DFT results

Compound, Space group, Method, Colour parameter L*, CIELAB red-green coordinate a*, CIE b*, CIELAB chroma C*
CaPd₂Ga₂, "I4/mmm, tetragonal", r2SCAN, 87, -2, 13, 13
Ca6Au5P, Cmmm, r2SCAN, 78, 3, 4, 5